Computed values

r²SCAN0 gives CdAl2O4 (R-3) an εs of 6.2.
r²SCANh gives Ca(N3)2 (Fddd) an εs of 7.1.
hybrid DFT (HSE06) gives monoclinic Bi₂Te₂O₅(TeO₃)₂ an εs of 25.4.
r²SCAN+U, with HSE06's ε∞ predicts that ZrV₂O₆ (Cm, #8) has an εs of 28.1.
DFT (r2SCAN) gives Ca₂Ni₃O₈ (C2/m, #12) an εs of 11.7.
DFT (r2SCAN) predicts that Cd₃BeSe₄ (I4̄2m, #121) has an εs of 9.9.
r²SCAN0 gives Ba₄Pt₃O₉ (P1, #1) an εs of 13.2.
r²SCAN+U gives Bi₂NiO₆ (P312, #149) an εs of 32.3.